Computed values

The reaction O-H* + V(NMe2)4 → O-V(NMe2)3* + HNMe2 (first ligand exchange) on α-Al2O3(0001), hydroxylated, 15.3 bridging OH groups/nm² (slab model with a 1.37 nm² lateral cell) was studied in r2SCAN+rVV10, where its interatomic distance of the newly created V-O bond in the reaction product equals 1.83 Å.